Calculated properties

Crystal; Symmetry; System; Method; Calculated smallest direct gap [eV]
rhombohedral YScIn2N4; R-3m; -3% strain applied along the [11-20] axis; PBEsol; 1.853